formula; symmetry; theory; σ_abs/V for a small spherical nanoparticle in water at λ = 400–700 nm [μm²/μm³]; σ_abs/V for a small spherical nanoparticle in water at λ = 700–1350 nm [μm²/μm³]
PrCr2Al20; Fd-3m, #227; r2SCAN; 10; 2.3
CaYCuAu; Amm2, #38; r2SCAN; 33; 4.7
Sc3AsSe2; C2/m, #12; r2SCAN; 13; 23
Ni3RuB2; C2/m, #12; r2SCAN; 17; 4.1
Nb2Mo4Si5; Ibam, #72; r2SCAN; 12; 5.3
MgZr6Zn; Pm-3; r2SCAN; 15; 3.6
Sr2Pt4InAl3; P-4m2, #115; r2SCAN; 30; 4.5
Cs2BH4; P21/m, #11; r2SCAN+rVV10; 6.8; 20
V4W5; C2/m; r2SCAN; 11; 4.3
Sc3Rh2PtGa3; P-62m; r2SCAN; 15; 6.3
Y3Al; Pm-3m, #221; r2SCAN; 24; 3.9
Ag2Au3In; Pmmn, #59; r2SCAN; 29; 1.5